| Compound | Functional | Remark | Result |
|---|---|---|---|
| GaAs0.9375P0.0625/In0.0625Al0.9375As0.0625P0.9375 on GaAs(001) | HSE06 + SOC | - | conduction band step from GaAs0.9375P0.0625 to In0.0625Al0.9375As0.0625P0.9375 -0.276 eV; valence band step from In0.0625Al0.9375As0.0625P0.9375 to GaAs0.9375P0.0625 0.840 eV; calculated band gap of GaAs0.9375P0.0625 1.35 eV; calculated band gap of In0.0625Al0.9375As0.0625P0.9375 1.92 eV |
| Zn0.375Cd0.625Se/MgSe0.75Te0.25 interface, pseudomorphic on MgSe0.75Te0.25(001) | HSE06 + SOC | - | conduction band step from Zn0.375Cd0.625Se to MgSe0.75Te0.25 1.08 eV; valence band step from MgSe0.75Te0.25 to Zn0.375Cd0.625Se 0.329 eV; calculated band gap of Zn0.375Cd0.625Se 1.53 eV; calculated band gap of MgSe0.75Te0.25 2.94 eV |
| In0.125Ga0.875As/In0.3125Al0.6875As interface, pseudomorphic on In0.125Ga0.875As(001) | HSE06 + SOC | - | conduction band step from In0.125Ga0.875As to In0.3125Al0.6875As 0.494 eV; valence band step from In0.3125Al0.6875As to In0.125Ga0.875As 0.291 eV; calculated band gap of In0.125Ga0.875As 1.05 eV; calculated band gap of In0.3125Al0.6875As 1.84 eV |
| In0.125Ga0.875N/In0.25Ga0.75N interface, pseudomorphic on GaN(10−10) | HSE06 + SOC | - | conduction band step from In0.125Ga0.875N to In0.25Ga0.75N -0.288 eV; calculated band gap of In0.125Ga0.875N 2.77 eV; calculated band gap of In0.25Ga0.75N 2.43 eV |
| In0.5Al0.0625Ga0.4375As/Al0.75Ga0.25As0.4375Sb0.5625 interface, pseudomorphic on InP(001) | HSE06 + SOC | - | conduction band step from In0.5Al0.0625Ga0.4375As to Al0.75Ga0.25As0.4375Sb0.5625 0.930 eV; valence band step from Al0.75Ga0.25As0.4375Sb0.5625 to In0.5Al0.0625Ga0.4375As -0.187 eV; calculated band gap of In0.5Al0.0625Ga0.4375As 0.742 eV; calculated band gap of Al0.75Ga0.25As0.4375Sb0.5625 1.49 eV |
| PbTiO3/K0.5Na0.5SbO3 interface, pseudomorphic on LSAT(001) | a dielectric-dependent hybrid + SOC | this method failed a lab check: barrier for electrons | conduction band step from PbTiO3 to K0.5Na0.5SbO3 -1.46 eV |
| CdTe/MgSe0.125Te0.875 interface, pseudomorphic on CdTe(110) | HSE06 + SOC | - | conduction band step from CdTe to MgSe0.125Te0.875 0.731 eV; valence band step from MgSe0.125Te0.875 to CdTe 0.660 eV; calculated band gap of CdTe 1.27 eV; calculated band gap of MgSe0.125Te0.875 2.66 eV |
| Zn0.25Cd0.75Se/Zn0.625Mg0.375Se0.375Te0.625 interface, pseudomorphic on Zn0.25Cd0.75Se(001) | HSE06 + SOC | - | conduction band step from Zn0.25Cd0.75Se to Zn0.625Mg0.375Se0.375Te0.625 1.03 eV; valence band step from Zn0.625Mg0.375Se0.375Te0.625 to Zn0.25Cd0.75Se -0.422 eV; calculated band gap of Zn0.25Cd0.75Se 1.54 eV; calculated band gap of Zn0.625Mg0.375Se0.375Te0.625 2.14 eV |
| In0.4375Ga0.5625As0.6875P0.3125/In0.375Al0.625P on GaAs(001) | HSE06 + SOC | - | conduction band step from In0.4375Ga0.5625As0.6875P0.3125 to In0.375Al0.625P 0.215 eV; valence band step from In0.375Al0.625P to In0.4375Ga0.5625As0.6875P0.3125 0.789 eV; calculated band gap of In0.4375Ga0.5625As0.6875P0.3125 1.14 eV; calculated band gap of In0.375Al0.625P 2.14 eV |
| GaAs0.5625Sb0.4375/Al0.9375Ga0.0625As on GaAs(001) | HSE06 + SOC | - | conduction band step from GaAs0.5625Sb0.4375 to Al0.9375Ga0.0625As -0.0524 eV; valence band step from Al0.9375Ga0.0625As to GaAs0.5625Sb0.4375 1.16 eV; calculated band gap of GaAs0.5625Sb0.4375 0.866 eV; calculated band gap of Al0.9375Ga0.0625As 1.97 eV |
| Ge/In0.25Ga0.75As interface, pseudomorphic on Ge(110) | HSE06 + SOC | this method failed a lab check: barrier for electrons | conduction band step from Ge to In0.25Ga0.75As -0.169 eV |
| In0.6875Ga0.3125As0.8125P0.1875/In0.0625Al0.9375As interface, pseudomorphic on InP(001) | HSE06 + SOC | - | conduction band step from In0.6875Ga0.3125As0.8125P0.1875 to In0.0625Al0.9375As 0.691 eV; valence band step from In0.0625Al0.9375As to In0.6875Ga0.3125As0.8125P0.1875 0.309 eV; calculated band gap of In0.6875Ga0.3125As0.8125P0.1875 0.660 eV; calculated band gap of In0.0625Al0.9375As 1.66 eV |
| PbTiO3/CaHfO3 interface, pseudomorphic on LaAl0.25Sc0.75O3(001) | a dielectric-dependent hybrid + SOC | this method failed a lab check: barrier for electrons | conduction band step from PbTiO3 to CaHfO3 2.85 eV |
| In0.6875Al0.1875Ga0.125As/In0.5625Al0.4375As on InP(001) | HSE06 + SOC | - | conduction band step from In0.6875Al0.1875Ga0.125As to In0.5625Al0.4375As 0.328 eV; valence band step from In0.5625Al0.4375As to In0.6875Al0.1875Ga0.125As 0.170 eV; calculated band gap of In0.6875Al0.1875Ga0.125As 0.794 eV; calculated band gap of In0.5625Al0.4375As 1.29 eV |
| GaAs0.375Sb0.625/In0.25Al0.75As interface, pseudomorphic on InP(001) | HSE06 + SOC | - | conduction band step from GaAs0.375Sb0.625 to In0.25Al0.75As 0.251 eV; valence band step from In0.25Al0.75As to GaAs0.375Sb0.625 0.854 eV; calculated band gap of GaAs0.375Sb0.625 0.648 eV; calculated band gap of In0.25Al0.75As 1.75 eV |
| In0.25Ga0.75N/In0.375Al0.1875Ga0.4375N interface, pseudomorphic on ZnO(0001) | HSE06 + SOC | - | conduction band step from In0.25Ga0.75N to In0.375Al0.1875Ga0.4375N -0.102 eV; calculated band gap of In0.25Ga0.75N 2.29 eV; calculated band gap of In0.375Al0.1875Ga0.4375N 2.21 eV |
| InAs0.9375P0.0625/In0.5Al0.5As on InAs0.5P0.5(001) | HSE06 + SOC | - | conduction band step from InAs0.9375P0.0625 to In0.5Al0.5As 0.625 eV; valence band step from In0.5Al0.5As to InAs0.9375P0.0625 0.239 eV; calculated band gap of InAs0.9375P0.0625 0.375 eV; calculated band gap of In0.5Al0.5As 1.24 eV |
| Ge0.90625Sn0.09375/Si interface, pseudomorphic on Ge(001) | HSE06 + SOC | - | conduction band step from Ge0.90625Sn0.09375 to Si -0.719 eV; valence band step from Si to Ge0.90625Sn0.09375 0.728 eV; calculated band gap of Ge0.90625Sn0.09375 0.459 eV; calculated band gap of Si 0.469 eV |
| β-In0.25Ga1.75O3/β-Al1.25Ga0.75O3 interface, pseudomorphic on β-Al0.25Ga1.75O3(001) | a dielectric-dependent hybrid + SOC | - | conduction band step from β-In0.25Ga1.75O3 to β-Al1.25Ga0.75O3 1.29 eV; calculated band gap of β-In0.25Ga1.75O3 4.90 eV; calculated band gap of β-Al1.25Ga0.75O3 6.41 eV |
| GaAs0.0625Sb0.9375/Al0.75Ga0.25Sb interface, pseudomorphic on GaSb(001) | HSE06 + SOC | - | conduction band step from GaAs0.0625Sb0.9375 to Al0.75Ga0.25Sb 0.530 eV; valence band step from Al0.75Ga0.25Sb to GaAs0.0625Sb0.9375 0.320 eV; calculated band gap of GaAs0.0625Sb0.9375 0.500 eV; calculated band gap of Al0.75Ga0.25Sb 1.35 eV |
| InAs0.75P0.25/InP interface, pseudomorphic on InP(001) | HSE06 + SOC | - | conduction band step from InAs0.75P0.25 to InP 0.352 eV; valence band step from InP to InAs0.75P0.25 0.462 eV; calculated band gap of InAs0.75P0.25 0.570 eV; calculated band gap of InP 1.38 eV |
| In0.8125Ga0.1875As/In0.1875Al0.75Ga0.0625As0.75Sb0.25 on InP(001) | HSE06 + SOC | - | conduction band step from In0.8125Ga0.1875As to In0.1875Al0.75Ga0.0625As0.75Sb0.25 1.03 eV; valence band step from In0.1875Al0.75Ga0.0625As0.75Sb0.25 to In0.8125Ga0.1875As 0.155 eV; calculated band gap of In0.8125Ga0.1875As 0.421 eV; calculated band gap of In0.1875Al0.75Ga0.0625As0.75Sb0.25 1.61 eV |
| In0.125Ga0.875As/Al0.5Ga0.5As0.875Sb0.125 interface, pseudomorphic on GaAs(001) | HSE06 + SOC | - | conduction band step from In0.125Ga0.875As to Al0.5Ga0.5As0.875Sb0.125 0.477 eV; valence band step from Al0.5Ga0.5As0.875Sb0.125 to In0.125Ga0.875As 0.0956 eV; calculated band gap of In0.125Ga0.875As 1.09 eV; calculated band gap of Al0.5Ga0.5As0.875Sb0.125 1.66 eV |
| GaAs0.0625Sb0.9375/In0.1875Al0.8125As0.8125Sb0.1875 on AlAs0.375Sb0.625(001) | HSE06 + SOC | - | conduction band step from GaAs0.0625Sb0.9375 to In0.1875Al0.8125As0.8125Sb0.1875 0.0649 eV; valence band step from In0.1875Al0.8125As0.8125Sb0.1875 to GaAs0.0625Sb0.9375 0.864 eV; calculated band gap of GaAs0.0625Sb0.9375 0.638 eV; calculated band gap of In0.1875Al0.8125As0.8125Sb0.1875 1.57 eV |
| β-Ga2O3/β-Al0.75In0.25GaO3 interface, pseudomorphic on β-Al0.25Ga1.75O3(−201) | a dielectric-dependent hybrid + SOC | - | conduction band step from β-Ga2O3 to β-Al0.75In0.25GaO3 0.518 eV; calculated band gap of β-Ga2O3 5.12 eV; calculated band gap of β-Al0.75In0.25GaO3 5.57 eV |
| ZnS0.1875Te0.8125/GaSb interface, pseudomorphic on InAs0.4375P0.5625(110) | HSE06 + SOC | this method failed a lab check: barrier for electrons | conduction band step from ZnS0.1875Te0.8125 to GaSb -0.214 eV |
| In0.875Ga0.125As/In0.125Al0.875As0.5Sb0.5 interface, pseudomorphic on GaSb(001) | HSE06 + SOC | - | conduction band step from In0.875Ga0.125As to In0.125Al0.875As0.5Sb0.5 1.17 eV; valence band step from In0.125Al0.875As0.5Sb0.5 to In0.875Ga0.125As 0.00308 eV; calculated band gap of In0.875Ga0.125As 0.218 eV; calculated band gap of In0.125Al0.875As0.5Sb0.5 1.39 eV |
| In0.0625Ga0.9375N/AlN interface, pseudomorphic on Al0.875Ga0.125N(0001) | HSE06 + SOC | - | conduction band step from In0.0625Ga0.9375N to AlN 1.63 eV; calculated band gap of In0.0625Ga0.9375N 3.00 eV; calculated band gap of AlN 5.57 eV |
| In0.4375Ga0.5625As/In0.4375Al0.5625As0.625P0.375 interface, pseudomorphic on In0.375Al0.625As(001) | HSE06 + SOC | - | conduction band step from In0.4375Ga0.5625As to In0.4375Al0.5625As0.625P0.375 0.740 eV; valence band step from In0.4375Al0.5625As0.625P0.375 to In0.4375Ga0.5625As 0.429 eV; calculated band gap of In0.4375Ga0.5625As 0.719 eV; calculated band gap of In0.4375Al0.5625As0.625P0.375 1.89 eV |
| In0.625Ga0.375Sb/In0.25Al0.75As0.4375Sb0.5625 interface, pseudomorphic on In0.25Al0.75Sb(001) | HSE06 + SOC | - | conduction band step from In0.625Ga0.375Sb to In0.25Al0.75As0.4375Sb0.5625 0.452 eV; valence band step from In0.25Al0.75As0.4375Sb0.5625 to In0.625Ga0.375Sb 0.471 eV; calculated band gap of In0.625Ga0.375Sb 0.177 eV; calculated band gap of In0.25Al0.75As0.4375Sb0.5625 1.10 eV |
| In0.4375Ga0.5625As/GaAs0.1875Sb0.8125 interface, pseudomorphic on In0.375Al0.625As(001) | HSE06 + SOC | - | conduction band step from In0.4375Ga0.5625As to GaAs0.1875Sb0.8125 0.687 eV; valence band step from GaAs0.1875Sb0.8125 to In0.4375Ga0.5625As -0.733 eV; calculated band gap of In0.4375Ga0.5625As 0.719 eV; calculated band gap of GaAs0.1875Sb0.8125 0.673 eV |
| In0.5Ga0.5As/In0.375Al0.625As on In0.375Ga0.625As(001) | HSE06 + SOC | - | conduction band step from In0.5Ga0.5As to In0.375Al0.625As 0.664 eV; valence band step from In0.375Al0.625As to In0.5Ga0.5As 0.360 eV; calculated band gap of In0.5Ga0.5As 0.708 eV; calculated band gap of In0.375Al0.625As 1.73 eV |